Simulation summary

Calculations on the ligand transfer O* + MoF6 → O-MoF5* + F*, which hands F to a top Al atom (originally bonded to 3 O) on unmodified α-Al₂O₃(0001) surface (1.37 nm² supercell) with HSE06-D3(BJ)//r2SCAN+rVV10 (remark: not checked against measurements) yield an E_a from the adsorbed state of 0.02 eV, an E_TS relative to the separated reactants of -2.19 eV and an overall energy barrier (largest energy rise from any state to any later state) of 0.02 eV.
Calculations on tetragonal (P42/nmc) HfO2 with Al on 3.12% of the cation sites and V on 3.12% of the cation sites (stress-free, one quasi-random Hf30AlVO64 cell) with r2SCAN+rVV10 (remark: this method missed its lab check; the tetragonal cell is distorted, and is tetragonal only on average) yield an orientationally averaged static dielectric constant, clamped cell of 43.5, a lowest principal clamped static permittivity ε^S of 19.5, an intermediate principal clamped static permittivity ε^S of 49.7 and a largest eigenvalue of the static dielectric tensor at fixed strain of 61.2.
With r2SCAN-D4//ωB97X-D3(BJ), we obtain for the gas-phase dissociative electron attachment e⁻ + HfCl2Br2 → HfClBr2⁻ + Cl (remark: not checked against measurements) an E_th (thermochemical, 0 K) of 4.11 eV.
With DD-PBE0 on HSE06 geometries, we obtain for a N–vacancy defect pair (N_O–V_Ga) in β-Ga₂O₃ (C2/m, #12) (charge -1, spin 1/2, on the Ga site with 4 O at a mean 1.84 Å and the O site with 3 Ga at a mean 1.87 Å, about C1 symmetry, nucleus: N with 1 O at 1.34 Å and 2 Ga at 1.93 to 2.12 Å, part of the defect and with the most spin) (remark: this charge is never the stable one) an a_iso(¹⁴N) of 31.8 MHz, a ¹⁴N dipolar HFCC A_dip (A∥ = A_iso + 2A_dip) of 34.7 MHz, a ¹⁴N quadrupole coupling constant e²qQ/h of -4.61 MHz and an integrated spin magnetization in the atom's Voronoi volume of 0.669 electrons.
Calculations on the reaction SiHI* → SiH* + I* on Si/Ti-terminated C54-TiSi2(131) (axes a < b < c) with r2SCAN+rVV10//rev-vdW-DF2 (remark: the same calculation in rev-vdW-DF2 missed its lab check) yield an energy barrier for the surface reaction from the adsorbed initial state of 0.06 eV.
With HSE06 (partly with r2SCAN force constants) + T-matrix and Boltzmann transport, we obtain for As-site H in GaAs (charge state -2, off-site H (interstitial–vacancy-like), free-carrier scattering neglected, defect concentration 1×10²⁰ cm⁻³) (remark: the same calculation in r2SCAN missed its lab check on dopants that give free carriers; the defect's scattering is probably a little low; from a small supercell, whose images affect the defect strongly; rough, as an atom is too loosely held to be harmonic) an avg. phonon-defect scattering rate (ΔIFC only, f = 0.5 THz) of 520 ns⁻¹, an avg. phonon-defect scattering rate (ΔIFC only, f = 1 THz) of 17 ns⁻¹, an avg. phonon-defect scattering rate (ΔIFC only, f = 1.5 THz) of 91 ns⁻¹, an avg. phonon-defect scattering rate (ΔIFC only, f = 2 THz) of 83 ns⁻¹, an avg. phonon-defect scattering rate (ΔIFC only, f = 3 THz) of 100 ns⁻¹ and an avg. phonon-defect scattering rate (ΔIFC only, f = 4 THz) of 170 ns⁻¹.
Calculations on the Cl_O defect in a-In-Ga-O (In/Ga = 3/1) (parent site O, CN = 4: Ga 1.97 Å, In 2.12 Å, In 2.19 Å, In 2.32 Å, Fermi level: CBM, references: ½Cl₂, ½O₂) with HISS (remark: a learned potential made the glass; not checked against measurements; one site in one model; includes a lasting rearrangement of the glass) yield an E^f (q = -1) of 3.32 eV.
Calculations on gaseous MoO(Me-amd)⁻ (triplet, anion of: (N,N'-dimethylacetamidinato)oxomolybdenum) with ωB97X-D3(BJ) (remark: a ground state's spin is unsure) yield a ZPE of 3.636 eV.
With transition-state theory on rev-vdW-DF2//r2SCAN+rVV10 (no better than guessing on published processes), we obtain for the initial uptake of RuO4 after the inhibitor thiophene (100 Pa; a full layer wherever it stays) on clean (0001) surface of ruthenium in comparison with amorphous SiO₂ bearing 4.1 OH per square nanometer (precursor pressure of 10 Pa) (remark: this method missed its lab check on sticking probabilities; first steps on ideal surfaces, not a film's selectivity; one patch of a glass that a learned potential made; the limits are for a further step that takes 1 s or no time; the slab has a lower form; this approach missed its lab check on selectivity; uptake on Ru(0001) may be too high) a lower limit of log_10[R_uptake(Ru(0001))/R_uptake(SiO₂)] at 150 °C of 12.2, a lower limit of log_10[R_uptake(Ru(0001))/R_uptake(SiO₂)] at 250 °C of 10.7, a lower limit of log_10[R_uptake(Ru(0001))/R_uptake(SiO₂)] at 350 °C of 9.6, an upper end of the range of log10(rate on Ru(0001) / rate on SiO₂) for uptake at 150 °C of 24.7, an upper end of the range of log10(rate on Ru(0001) / rate on SiO₂) for uptake at 250 °C of 23.1 and an upper end of the range of log10(rate on Ru(0001) / rate on SiO₂) for uptake at 350 °C of 21.9.
Calculations on the (11-20) twin GB in TaN (WC prototype) with PBEsol with spin–orbit coupling + Landauer transport (remark: the same calculation in r2SCAN missed its lab check on pure metals' clean boundaries; sensitive to the cell, as the crystal has few channels; may not be converged) yield a specific resistance of 321 fΩ m², a mean electron reflection probability of 84.8 % and an area-normalised Landauer conductance, G/A of 0.002638 ×10¹⁵ S/m².
With scalar-relativistic ωB97M-V, we obtain for the Co + Ir system (two neutral atoms in free space) (lowest electronic state found, relative to the separated-atom limit) (remark: not checked against measurements) a two-body interaction energy at 0.8 Å separation of 409.4 eV and a two-body interaction energy at 0.9 Å separation of 237.5 eV.
Calculations on a surface N atom (bonded to 3 Ga, and to Hf of the adsorbate; 0.1 Å above the adsorbate-free surface's top heavy atom; one of 2 alike) beside the adsorbed product of the step HfCl4 → HfCl3* + Cl* on pristine GaN (10-10) facet (surface concentration Γ = 1.01 nm⁻²) with PBEsol ΔSCF on r2SCAN+rVV10 geometries (remark: its lab check passed, but had no case like this; the product may have lower forms) yield a N 1s core-level binding energy (CLBE, from the surface's pre-adsorption vacuum level, aligned to one measured peak) of 402.03 eV and a XPS chemical shift of N 1s from the substrate component of -0.05 eV.
Calculations on an O atom (bonded to 2 In and 2 Zn; 2.80 Å from the defect) at an O vacancy holding two H (charge 0; as two H on metals; the missing O was bonded to 2 In, 1 Ga and 1 Zn; nearest metals In at 2.0 Å, Ga at 2.3 Å, In at 2.5 Å, Zn at 2.5 Å and Zn at 3.4 Å) in low-density a-InGaZnO₄ model with ρ = 4.75 g·cm⁻³ with r2SCAN (remark: not checked against measurements; a learned potential made the glass; with the core hole its sign may differ) yield an initial-state O 1s core-level shift (CLS) from the mean O binding energy in the defect-free film of 0.33 eV and an initial-state ΔBE(O 1s) vs. the same atom without the defect of 0.20 eV.
With r2SCAN + transition-state theory with a kT/h prefactor, we obtain for a Si dangling bond (backed by two Si and one O) near the interface of HfSiO4 on Si(001) (0.7 Å into the Si from interface 1, the upper (001) face of Si against HfSiO4, total charge 0, reaction: Si• + H2 → Si-H + H) (remark: one path at one site in one model; the released atom ends up bonded, not free; the products have a lower arrangement; the same calculation in HSE06 missed its lab check) a zero-point-corrected log10 of the reverse reaction rate in s⁻¹ at 125 °C of 5.7 and a zero-point-corrected log10 of the reverse reaction rate in s⁻¹ at 400 °C of 8.8.
Calculations on the Zn + Tl system (two neutral atoms in free space) (lowest-energy state found, zero impact parameter, as a function of c.m. collision energy) with scalar-relativistic CCSD(T) (remark: not checked against measurements; lacks spin-orbit coupling, which matters here) yield a closest-approach distance at 1 eV of 2.194 Å, a closest-approach distance at 3 eV of 1.971 Å, a closest-approach distance at 10 eV of 1.694 Å, a closest-approach distance at 30 eV of 1.435 Å and a closest-approach distance at 100 eV of 1.159 Å.
Calculations on YRhGa (Pnma, #62) (relaxed using the r2SCAN functional, b the shortest axis and c the longest) with r2SCAN yield a (ρ₀λ)_a, constant mean free path of 15.5 ×10⁻¹⁶ Ω m², a resistivity–mean free path product for transport along b, constant-λ approximation of 9.58 ×10⁻¹⁶ Ω m², a (ρ₀λ)_c, constant mean free path of 49.5 ×10⁻¹⁶ Ω m² and a resistivity × mean free path (constant MFP, based on direction-averaged conductivity) of 15.9 ×10⁻¹⁶ Ω m².
With r2SCAN, we obtain for a Ga atom (bonded to 4 O; 3.50 Å from the defect) at interstitial H (charge -1; as H on metal; nearest metals Ga at 1.8 Å, In at 1.9 Å, In at 2.7 Å, Ga at 2.9 Å and Ga at 3.4 Å) in amorphous InGaO_x (In/Ga = 1/2) (remark: such values missed their lab check; a learned potential made the glass; usually not the lowest form at this charge; the sign means little, as η is near 1) a NQCC C_Q for Ga-71 of 20.4 MHz and an asymmetry η_Q of the quadrupole coupling tensor of 0.96.
Calculations on the P + Ag system (two neutral atoms in free space) (lowest state found, classical two-body scattering using the repulsive portion of V(R), COM collision energy) with scalar-relativistic ωB97M-V (remark: not checked against measurements) yield a momentum-transport cross section for collisions at 100 eV of 3.71 Å², a momentum-transport cross section for collisions at 300 eV of 2.33 Å², a momentum-transport cross section for collisions at 1000 eV of 1.21 Å² and a momentum-transport cross section for collisions at 3000 eV of 0.582 Å².
With ωB97X-D3(BJ), we obtain for the gas-phase ligand exchange BCl3 + Al(N(CH3)2)3 → BCl2N(CH3)2 + Al(N(CH3)2)2Cl a relative entropy ΔS of the singlet TS in step 2 of 2 at 298 K and 1 bar (separated reactants as zero) of -193.9 J/(mol K) and a ΔZPE‡ relative to separated reactants (singlet path, step 2 of 2) of 9.2 kJ/mol.
With harmonic transition-state theory on rev-vdW-DF2, we obtain for the loss of one H atom from adsorbed CHC to the Co/Si-terminated CoSi₂(110) surface, leaving C2* and H* (remark: this method missed its lab check on barriers) a log10(k_1/s⁻¹), forward step, T = 200 °C of 0.8, a log10(k_1/s⁻¹), forward step, T = 300 °C of 3.0, a log10(k_1/s⁻¹), forward step, T = 400 °C of 4.6 and a base-10 logarithm of the per-site reverse rate constant in s⁻¹ at 300 °C and unit coverages of 6.0.
Calculations on an ordered monolayer of the sulfonic acid C12H26O3S (R-SO3H → RSO3* + H*, R = dodecyl, H* on a surface anion) on clean monoclinic HfO₂(001) with r2SCAN+rVV10 on rev-vdW-DF2 geometries (remark: not checked against measurements; a small difference, which magnifies errors; at one density or more, includes a rearrangement of the surface) yield a differential reaction energy per molecule from 2.53 to 3.79 molecules/nm² (negative = favorable) of -4.0 eV.
With r2SCAN with spin–orbit coupling + Boltzmann transport with a constant mean free path, we obtain for δ-YH2 (Fm-3m) (r2SCAN structure) (remark: not checked against measurements) a transverse ordinary magnetoresistance Δρ/ρ_0 (three-axis mean, B × mean free path = 100 T·nm) of 0.063 %, a transverse ordinary magnetoresistance Δρ/ρ_0 (three-axis mean, B × mean free path = 1000 T·nm) of 5.4 %, an orbital magnetoresistance with field parallel to current (average of three axes, B times mean free path = 100 T nm) of 0.057 % and an orbital magnetoresistance with field parallel to current (average of three axes, B times mean free path = 1000 T nm) of 4.7 %.
With ωB97M-V//ωB97X-D3(BJ), we obtain for gaseous GeMe3(OPh) (name: trimethyl(phenoxy)germane) (remark: the ion is at best metastable) a germanium 4p content of the orbital containing the added electron in the relaxed negative ion of 43 %, a germanium 4s content of the orbital containing the added electron in the relaxed negative ion of 17 %, a carbon 2p content of the orbital containing the added electron in the relaxed negative ion of 14 %, an oxygen 2p content of the orbital containing the added electron in the relaxed negative ion of 12 %, a hydrogen 1s content of the orbital containing the added electron in the relaxed negative ion of 6 % and a r_rms of the extra electron's orbital in the relaxed anion of 2.1 Å.
Calculations on a C atom (in C4F5; bonded to 2 F and C) of reacted hexafluorobutadiene (split into C4F5 (on N) and F (on Si)) on amorphous Si3N4 with 4.3 NH2 and 4.3 NH per nm² (coverage 0.86 per nm²) with r2SCAN ΔSCF on r2SCAN+rVV10 geometries (remark: its lab check passed, but had no case like this; one small patch, and a learned potential made the glass; the surface is metastable, as it has a lower form; other products may be lower; less sure, as electrons probably drifted into a level that the hole pulls down) yield a C 1s core-level binding energy (CLBE, from the surface's pre-adsorption vacuum level, aligned to one measured peak) of 293.60 eV.
With transition-state theory on optB88-vdW//r2SCAN+rVV10, we obtain for the reaction [C5H6O2]H* + Hf(NMe2)4 → [C5H6O2]Hf(NMe2)3* + HNMe2 (Hf(NMe2)4 = tetrakis(dimethylamido)hafnium) at a full inhibitor layer of acetylacetone (enol) (bound by Hacac → C5H7O2* + ½ H2; 2.5 per nm²), less one molecule per cell, on clean (0001) surface of ruthenium (1.57 nm² supercell, gas pressure 10 Pa) (remark: not checked against measurements; a higher saddle may lie on the way; an unconfirmed saddle; the separated products may be too high; with estimated vibrations) a base-10 logarithm of the per-site net rate in s⁻¹ at 150 °C, assuming no competing reactions of 4.1, a base-10 logarithm of the per-site net rate in s⁻¹ at 250 °C, assuming no competing reactions of 2.7 and a base-10 logarithm of the per-site net rate in s⁻¹ at 350 °C, assuming no competing reactions of 1.2.
Calculations on the reaction Ir(chd)* → Ir* + chd* on Ir(211) (chd: 1,3-cyclohexadiene) with harmonic transition-state theory on optB88-vdW//rev-vdW-DF2 (remark: the same calculation in rev-vdW-DF2 missed its lab check on barriers; the barrier may be far too high, as the path may not begin at the reactant's lowest pose; DFT didn't follow the whole path) yield a log10(k_1/s⁻¹), forward step, T = 200 °C of 4.7, a log10(k_1/s⁻¹), forward step, T = 300 °C of 6.3, a log10(k_1/s⁻¹), forward step, T = 400 °C of 7.4 and a base-10 logarithm of the per-site reverse rate constant in s⁻¹ at 300 °C and unit coverages of 5.5.
Calculations on the reaction [C4H10O3P]H* + Mo(NtBu)2(NMe2)2 → [C4H10O3P]Mo(NtBu)2(NMe2)* + HNMe2 (Mo(NtBu)2(NMe2)2 = bis(tert-butylimido)bis(dimethylamido)molybdenum) at a full inhibitor layer of butylphosphonic acid (bound by BuPO3H2 → PC4H10O3* + ½ H2; 5.4 per nm²) on bare W(110) (1.48 nm² cell, gas at 10 Pa) with transition-state theory on rev-vdW-DF2//r2SCAN+rVV10 (remark: not checked against measurements; from a constrained structure, not a true saddle; with estimated vibrations) yield an Arrhenius activation energy of the surface reaction starting from the adsorbed state at 250 °C of 5.63 eV, a log10(k/s⁻¹) from the adsorbed state at 250 °C of -45.0 and a lg of the reactive collision probability at the surface at 250 °C of -59.8.
With PBEsol, we obtain for layered hexagonal (held flat) GaN with Zn on 25% of the cation sites and Ti on 25% of the cation sites (stress-free, one quasi-random Ga24Zn12Ti12N48 cell) (remark: not checked against measurements) an energy referenced to the wurtzite polymorph of 211.6 meV per formula unit.
Calculations on the dissociation of adsorbed HCOOH into adsorbed CHOH and O on F-precovered Mo(110) (10.7 F atoms per nm²) (supercell area of 1.12 nm²) with optB88-vdW//rev-vdW-DF2 (remark: the same calculation in rev-vdW-DF2 missed its lab check on clean surfaces' barriers; the layer has a lower arrangement that the search missed; the layer rearranges into a higher form than its reference, and a lower one may exist; the barrier may be far too high, as the top wasn't joined to the reactant; any barrier to entering the layer is left out; no saddle, as the path falls straight to the products) yield a maximum energy along the proposed reaction path, relative to the gas-phase reactant of -0.98 eV.
With r2SCAN, we obtain for an In atom (neighbours O at 2.04, 2.09, 2.11, 2.28 and 2.45 Å; nearest metal Ga at 2.90 Å; 3.59 Å from the defect) at an O vacancy (charge +1; the missing O was bonded to 1 In, 1 Ga and 1 Zn; nearest metals Ga at 2.1 Å, In at 2.1 Å, Zn at 2.5 Å, Zn at 3.2 Å and Ga at 3.4 Å) in a-In–Ga–Zn–O with cation ratio In:Ga:Zn = 1:3:6 (remark: a learned potential made the glass; this form is never the stable one in HSE06) an integrated s spin density within the atom's PAW sphere of 0.002 electrons, a p-orbital spin population in the atom's PAW sphere of 0.000 electrons and a d contribution to the atomic spin moment inside the PAW sphere of 0.000 electrons.
With r2SCAN+rVV10, we obtain for 1,3-dimethylimidazol-2-ylidene adsorbed on amorphous SiO2 with 4.1 Si-CH3 per nm² (coverage 0.69 per nm², intact) (remark: not checked against measurements; one small patch, and a learned potential made the glass) an E_ad (negative values indicate attraction to the surface) of -1.04 eV.
With harmonic transition-state theory on r2SCAN+rVV10//rev-vdW-DF2, we obtain for cleavage of hydrogen from surface-bound N(CH₃)₂, with CH₃NCH₂ and H both staying adsorbed, on Mo₃Si(110) terminated by silicon (remark: the same calculation in rev-vdW-DF2 missed its lab check on barriers) a log10(k_1/s⁻¹), forward step, T = 200 °C of 3.3, a log10(k_1/s⁻¹), forward step, T = 300 °C of 5.0, a log10(k_1/s⁻¹), forward step, T = 400 °C of 6.1 and a base-10 logarithm of the per-site reverse rate constant in s⁻¹ at 300 °C and unit coverages of 8.2.